Ga5Al7 in No. 12, neutral Ga antisite on the Al site (next to 7 Al and 5 Ga), 36-atom cell / r2SCAN+D4 / N(E) within ~0.4 eV of EF: 0.396 states/eV per atom